Computed values

Calculations on Ba₄Ir [I4₁/amd, tetragonal] with r2SCAN+rVV10 yield a calculated E_g of 0.0 eV.

With HSE06, we obtain for Be₄Te₅Zn [Cmc2₁, orthorhombic] a calculated E_g of 2.8 eV.